Formula; Symmetry; System; Method; Remark; Result
SnZnSSe; R3m; sheet, 3 layers; rev-vdW-DF2; -; calculated smallest valence-to-conduction band gap at the same k-point 1.181 eV
Co2PdNi; I-4m2; neutral Pd vacancy, 32-atom cell, from the pure elements; MACE-MPA-0 (machine-learned potential); -; E_f 1.75 eV
Co5Ni2Ga; Amm2, no. 38; Pb_Ga, site fraction 1/4; r²SCAN+rVV10; doubtful; total spin magnetic moment of the cell 39.15 μB
PdTl2Br2Cl4; I4/mmm; (100) surface, 13.9 Å film; SG4; doubtful: it includes the strain energy of another functional's geometry; surface energy σ 0.05 J/m²
Ta2Fe3Sn; P63/mmc, no. 194; neutral Ta_Sn, 36-atom supercell, referenced to the pure elements; DFT-PBEsol; -; E_f -0.20 eV
La5Ag4Sn; P4/mmm, no. 123; -; PET-OMat-S (machine-learned potential); without LO-TO splitting; highest optical phonon frequency at Γ 121 cm⁻¹
SbAs3Te3; Cm, no. 8; -; MS0; -; average DOS within approximately ±0.4 eV of the Fermi level 0.169 states/eV per atom
Ru4FeAl5; P4/mmm, no. 123; (110) facet, 4.2 Å thin film; DFT-HSE06; doubtful: it includes the strain energy of another functional's geometry; surface energy σ 2.36 J/m²
Bi3InSe6; P21/m, no. 11; -; PET-OMat-S (machine-learned potential); -; bulk modulus K 13 GPa
CuAl2-type dichromium boride; -; -; DFT-PBEsol; -; average DOS within approximately ±0.4 eV of the Fermi level 0.821 states/eV per atom
Re3Fe3AlGa; Fmmm; -; DFT-r2SCAN; -; volume per atom 13.5 Å^3/atom
LuTeH; P-6m2, no. 187; -; SevenNet-l3i5 (machine-learned potential); -; "elastic stiffness coefficient c44 66.15 GPa; Poisson's ratio (Hill) 0.211; polycrystalline longitudinal elastic wave velocity vl 4.340 km/s; shear sound speed (polycrystalline) 2.625 km/s; Debye temperature from elastic constants 329.2 K"
Hf12Al3Sn; P4/mmm, no. 123; neutral V_Hf (site 4 of 5), calculated in a cell of 32 atoms; DFT-PBEsol; -; average DOS within approximately ±0.4 eV of the Fermi level 0.867 states/eV per atom
MoCo8; I4/mmm, no. 139; -; EAM (force field); doubtful: it relaxed to a cell whose proportions differ from the given one's by over 8%; bulk modulus K 165 GPa
HgBr2; P-3m1; sheet, 3 layers; r²SCAN+D3(BJ); -; E_vac − E_VBM 7.25 eV
Nb3CoSb; P21/m, no. 11; -; DFT-r2SCAN; -; "volumetric mass density 8.564 g/cc; average nearest-neighbor distance 2.526 angstrom; unit-cell parameter a 7.141 angstrom; unit-cell parameter b 3.667 angstrom; c-axis lattice parameter 7.423 angstrom; lattice angle β of the conventional cell 113.6 degrees"
In3Ga2As3Sb2; Imm2, no. 44; (010) facet, 8.7 Å thin film; r²SCAN+D3(BJ); -; E_vac − E_VBM 4.66 eV
NaAuSe2; P21/c; (010) surface, 8.4 Å film; DFT-HSE06; -; EA 4.42 eV
InAlBP3; P3m1, no. 156; (11-20) facet, 5.6 Å thin film; DFT-PBEsol; -; EA 4.39 eV
cadmium cyanamide; R-3m, no. 166; (11-20) facet, 12.3 Å thin film; r²SCAN+D3(BJ); -; E_vac − E_VBM 5.06 eV
MgCd4Te5; R3m, no. 160; S_Te (site 5 of 5), site fraction 1/20; MACE-MPA-0 (machine-learned potential); -; substitution energy -0.33 eV
Ti2GaN; R3m, no. 160; (11-20) facet, 4.4 Å thin film; DFT-HSE06; -; calculated bandgap energy 0.00 eV
ZrTiZnGa; I-4m2, no. 119; -; optB88-vdW; -; average DOS within approximately ±0.4 eV of the Fermi level 0.782 states/eV per atom
MgZnSSe; Cm, no. 8; Cu_Zn (next to 1 S and 3 Se), site fraction 1/8; r²SCAN+D3(BJ); -; "total spin magnetic moment of the cell 1 μB; largest atomic spin magnetic moment 0.366 μB"